Co2 Fe3 Pt1 (P2/m), (100) face, 6.3 Å thick layer / EAM (force field) / γ_surf: 2.29 J/m^2
Co2 Ge1 Ni2 Si3 V4 (Fmm2) / DFT (r2SCAN) (remark: doubtful: it includes the strain energy of another functional's geometry) / formation energy per atom: -0.42 eV per atom